Simulation summary

- antipolar o-Hf₀.₅Zr₀.₅O₂ (001) film (Pbca, freestanding, 6 cation layers thick), +1.5% equibiaxial strain, adsorbate-free, plane-by-plane Hf/Zr alternation, hkl relative to a 10.0 × 5.2 × 5.1 Å cell: LDA on r²SCAN+rVV10 geometries (remark: not checked against measurements; it may have no barrier to the lower form; only metastable) surface energy (mean of both faces, relative to the equally strained crystal) 1.94 J/m2, energy relative to the bulk monoclinic (P21/c) phase without strain 617.5 meV per cation, magnitude of the difference between its faces' vacuum levels 0.00 eV
- a free-standing (001) film of 6 cation layers cut from antipolar orthorhombic (Pbca) ZrO2, indexed on a 10.1 × 5.3 × 5.1 Å cell, with 2 × (O replaced by 2 F) on each face per 53 Å² cell: r²SCAN on r²SCAN+rVV10 geometries (remark: not checked against measurements) surface energy (mean of both faces, relative to the crystal and free HF and H2O at 0 K) -0.08 J/m2, energy relative to the bulk monoclinic (P21/c) phase and free HF and H2O at 0 K 18.6 meV per cation, energy of the crystal that it was cut from relative to the bulk monoclinic (P21/c) phase 39.8 meV per cation, magnitude of the difference between its faces' vacuum levels 0.00 eV
- freestanding HfO₂ membrane with (101) faces and 3 cation layers, derived from the tetragonal P42/nmc polymorph, Miller indices referred to a 3.6 × 3.6 × 5.2 Å cell, clean surface: r²SCAN+rVV10 (remark: not checked against measurements; it may have no barrier to the lower form; only metastable) surface energy (mean of both faces) 1.54 J/m2, energy relative to the bulk monoclinic (P21/c) phase 845.3 meV per cation, energy above the lowest structure found for this film 21 meV per cation, magnitude of the difference between its faces' vacuum levels 0.00 eV